Compound  Case  Theory  Remark  Result
the second transition state in the aqueous cleavage of the Si-O bond of Si(OSiH3)F2-OSiH3 (a cluster model of SiO2) by OH⁻  6 further explicit waters, etchant at 1 mol/L, associative path; at this point: Si-O forms  ωB97M-V/SMD//B3LYP-D4  -  WBI(Si–O_leaving) 0.58; IAO net charge q(Si) of the central atom 1.91 e; IAO partial charge of the leaving oxygen atom -1.00 e; Si-O Wiberg bond order (forming bond) 0.12
the intermediate in the aqueous cleavage of the Si-O bond of Si(OSiH3)(OH)2-OSiH3 (a cluster model of SiO2) by HF2⁻  1 further explicit water, etchant at 1 mol/L, associative path; at this point: adduct  ωB97M-V/SMD//B3LYP-D4  -  WBI(Si–O_leaving) 0.67; IAO net charge q(Si) of the central atom 1.90 e; IAO partial charge of the leaving oxygen atom -1.02 e; bond order (Wiberg) of the new Si–F linkage 0.46
third transition state in the aqueous cleavage of the Si-O bond of Si(OH)2F-OH by H3PO4 with H3O⁺  3 further explicit waters, etchant at 1 mol/L, its parts already together, associative path; at this point: Si-O breaks  ωB97M-V/SMD//B3LYP-D4  -  WBI(Si–O_leaving) 0.20; IAO net charge q(Si) of the central atom 1.98 e; IAO partial charge of the leaving oxygen atom -0.73 e
aqueous Si–O cleavage intermediate of Si(OH)2F-OSiH3 (cluster model for SiO2) with HF2⁻ as the attacking species  no further explicit waters, etchant at 1 mol/L, associative path; at this point: adduct  ωB97M-V/SMD//B3LYP-D4  -  WBI(Si–O_leaving) 0.67; IAO net charge q(Si) of the central atom 1.96 e; IAO partial charge of the leaving oxygen atom -1.03 e
third transition state (TS3) on the pathway in which HF2⁻ attacks Si(OSiH3)(OH)2-OSiH3 (a cluster representing SiO2) in water and cleaves its Si–O bond  2 further explicit waters, etchant at 1 mol/L, associative path; at this point: Si-O breaks  ωB97M-V/SMD//B3LYP-D4  -  WBI(Si–O_leaving) 0.24; IAO net charge q(Si) of the central atom 1.93 e; IAO partial charge of the leaving oxygen atom -0.88 e
second intermediate in the cleavage of the Si–O bond of the SiO2 cluster model SiF3-OSi(OH)3 by HF2⁻ in aqueous solution  1 further explicit water, etchant at 1 mol/L, associative path; at this point: adduct  ωB97M-V/SMD//B3LYP-D4  -  WBI(Si–O_leaving) 0.54; IAO net charge q(Si) of the central atom 1.99 e; IAO partial charge of the leaving oxygen atom -1.04 e
first reaction intermediate formed when HF breaks the Si-O bond of Si(OH)2F-OSi(OH)3 (a model cluster for SiO2) in water  4 further explicit waters, etchant at 1 mol/L, associative path; at this point: adduct  ωB97M-V/SMD//B3LYP-D4  -  WBI(Si–O_leaving) 0.67; IAO net charge q(Si) of the central atom 1.96 e; IAO partial charge of the leaving oxygen atom -1.02 e
second intermediate in Si–O bond cleavage of SiF3-OSiH3 (SiO2 cluster model) by HF in water  4 further explicit waters, etchant at 1 mol/L, associative path; at this point: adduct  ωB97M-V/SMD//B3LYP-D4  -  WBI(Si–O_leaving) 0.53; IAO net charge q(Si) of the central atom 1.98 e; IAO partial charge of the leaving oxygen atom -0.98 e
the first transition state in the aqueous cleavage of the Si-O bond of SiF3-OSi(OH)3 (a cluster model of SiO2) by OH⁻  4 further explicit waters, etchant at 1 mol/L, associative path; at this point: Si-O forms  ωB97M-V/SMD//B3LYP-D4  the vibrations don't confirm a saddle  WBI(Si–O_leaving) 0.81; IAO net charge q(Si) of the central atom 2.11 e; IAO partial charge of the leaving oxygen atom -1.02 e; Si-O Wiberg bond order (forming bond) 0.09
second intermediate in the aqueous cleavage of the Si-O bond of Si(NH2)2(OH)-OSiH3 (a cluster model of silicon oxynitride) by H2F3⁻  3 further explicit waters, etchant at 1 mol/L, associative path; at this point: adduct  ωB97M-V/SMD//B3LYP-D4  -  WBI(Si–O_leaving) 0.68; IAO net charge q(Si) of the central atom 1.90 e; IAO partial charge of the leaving oxygen atom -1.03 e; bond order (Wiberg) of the new Si–F linkage 0.58
third transition state in the aqueous cleavage of the Si-O bond of Si(CF3)(OH)2-OSiH3 (a cluster model of a low-k film or a silane's monolayer) by water  3 further explicit waters, in pure water, associative path; at this point: H transfer  ωB97M-V/SMD//B3LYP-D4  -  WBI(Si–O_leaving) 0.43; IAO net charge q(Si) of the central atom 1.74 e; IAO partial charge of the leaving oxygen atom -0.91 e
second transition state in the aqueous cleavage of the Si-O bond of Si(NH2)3-OSiH3 (a cluster model of silicon oxynitride) by H2PO4⁻  3 further explicit waters, etchant at 1 mol/L, associative path; at this point: H transfer  ωB97M-V/SMD//B3LYP-D4  -  WBI(Si–O_leaving) 0.69; IAO net charge q(Si) of the central atom 1.78 e; IAO partial charge of the leaving oxygen atom -1.01 e
the first transition state in the aqueous cleavage of the Si-O bond of Si(OH)2-O in the ring Si(OH)2O(SiH2O)4 (a cluster model of SiO2) by HF2⁻ with NH4⁺  3 further explicit waters, etchant at 1 mol/L, its parts already together, associative path; at this point: Si-F forms  ωB97M-V/SMD//B3LYP-D4  -  WBI(Si–O_leaving) 0.67; IAO net charge q(Si) of the central atom 1.90 e; IAO partial charge of the leaving oxygen atom -1.02 e; Si-F Wiberg bond order (forming bond) 0.21
second transition state in the aqueous cleavage of the Si-O bond of Si(OSiH3)2(CH3)-OSiH3 (a cluster model of a low-k organosilicate) by water (helped by acetic acid)  3 further explicit waters, etchant at 1 mol/L, associative path; at this point: Si-O breaks and 2 H transfers  ωB97M-V/SMD//B3LYP-D4  -  WBI(Si–O_leaving) 0.40; IAO net charge q(Si) of the central atom 1.78 e; IAO partial charge of the leaving oxygen atom -0.91 e
second intermediate in the aqueous cleavage of the Si-O bond of Si(OSiH3)(OH)2-OH (a cluster model of SiO2) by two HF  3 further explicit waters, etchant at 1 mol/L, its parts already together, associative path; at this point: adduct  ωB97M-V/SMD//B3LYP-D4  -  WBI(Si–O_leaving) 0.68; IAO net charge q(Si) of the central atom 1.93 e; IAO partial charge of the leaving oxygen atom -0.88 e; bond order (Wiberg) of the new Si–F linkage 0.51
second transition state in the aqueous cleavage of the Si-O bond of SiF-O at a corner of the prism Si6O9, on the edge between its two triangles, whose other corners bear H (a cluster model of SiO2) by HF with H3O⁺  3 further explicit waters, etchant at 1 mol/L, its parts already together, associative path; at this point: Si-O breaks and H transfer  ωB97M-V/SMD//B3LYP-D4  -  WBI(Si–O_leaving) 0.27; IAO net charge q(Si) of the central atom 2.01 e; IAO partial charge of the leaving oxygen atom -0.87 e